* ordered GaSe0.75S0.25 [Cm, #8], isolated sheet, 2-layer slab: PET-OMAD-S+D3(BJ) (machine-learned potential) energy of cleavage 0.49 J/m²
* Sc3PO7 [R3m, #160]: DFT (LDA) (remark: doubtful) electron band mass 4.79 m₀